First-principles data

We ran DFT-r2SCAN on the yttrium copper sulfide YCuS2 in P21/c and found that its calculated energy gap is 1.54 eV.